compound, symmetry, case, method, a [Å], c-axis lattice parameter [Å], mean dopant-site bond length (CN = 12) [Å], ΔV_atom/V_atom [%]
NbMoAl10, R-3, "Si-for-Al substitution (next to 9 Al and 3 Mo), 1 of 40 replaced", GGA-PBE, 4.991, 26.47, 2.807, -0.428